At the r²SCAN level, SnGe4C in P3m1, #156 shows a heat of formation of 0.5 eV/atom.

At the GGA-PBEsol level, Ni3AgCu2Al2 intermetallic in Pmmm, #47 shows a heat of formation of -0.3 eV/atom.

According to r²SCAN, ZrRuCoAl in F-43m has a heat of formation of -0.6 eV/atom.

According to r²SCAN, CdPbF6 (cadmium lead fluoride) in R-3, #148 has a heat of formation of -2.1 eV/atom.

According to PET-OMat-S (machine-learned potential), Pt3C (platinum carbide) in P6322, #182 has a heat of formation of 0.4 eV/atom.

At the SevenNet-0 (machine-learned potential) level, SnHgCu2SeTe3 in Cm, #8 shows a heat of formation of -0.2 eV/atom.

At the MACE-MPA-0 (machine-learned potential) level, ScTiP2 (scandium titanium phosphide) in R-3m, #166 shows a heat of formation of -1.3 eV/atom.

According to GGA-PBEsol, Rh4Ta4As3P in Pm, #6 has a heat of formation of -0.6 eV/atom.

At the HSE level, Ba8Cu3Au3Zn2 intermetallic in P1, #1 (remark: doubtful: it includes the strain energy of another functional's geometry) shows a heat of formation of -0.3 eV/atom.

According to rSCAN, AlNaSiSe4 in I-4, #82 has a heat of formation of -0.9 eV/atom.

According to PET-OMAD-S+D3(BJ) (machine-learned potential), Na2InAlSe4 in I-4 (remark: doubtful: it relaxed to a cell whose proportions differ from the given one's by over 8%) has a heat of formation of -0.8 eV/atom.

According to HSE, La2Ga2ZnCd intermetallic in P-3m1, #164 (remark: doubtful: it includes the strain energy of another functional's geometry) has a heat of formation of -0.6 eV/atom.

At the GGA-PBEsol level, PdNi2Cu2In in P3m1 shows a heat of formation of -0.1 eV/atom.

According to r²SCAN, Nb8Si (niobium silicide) in I4/mmm, #139 has a heat of formation of -0.1 eV/atom.

According to MS2, TiCoGe (titanium cobalt germanide) in Pnma, #62 (remark: doubtful: it includes the strain energy of another functional's geometry) has a heat of formation of -0.7 eV/atom.

At the r²SCAN level, HfZn3Se2Br6 in P21/c, #14 (remark: doubtful: it includes the strain energy of another functional's geometry) shows a heat of formation of -1.2 eV/atom.

According to GGA-PBEsol, Ti4AlPbC2 in P-6m2 has a heat of formation of -0.7 eV/atom.

At the HSE level, Mg2Be3S4Se in Imm2 shows a heat of formation of -1.2 eV/atom.

According to r²SCAN, LaAu2CdGa2 in P-3m1 has a heat of formation of -0.6 eV/atom.

At the vdW-DF3-opt1 level, Mg5SnSe4Te2 in P3m1, #156 (remark: doubtful: it includes the strain energy of another functional's geometry) shows a heat of formation of -0.9 eV/atom.

According to r²SCAN, CaHfN2O8 in P-3 has a heat of formation of -1.4 eV/atom.

According to r2SCAN+rVV10, VMo5ZrN7 (vanadium molybdenum zirconium nitride) in R3m, #160 (remark: doubtful: it includes the strain energy of another functional's geometry) has a heat of formation of -0.6 eV/atom.

At the r²SCAN level, Ir7Zn intermetallic in Fm-3m, #225 shows a heat of formation of 0.0 eV/atom.

According to AM05, CaSnO3 in I4/mcm has a heat of formation of -2.3 eV/atom.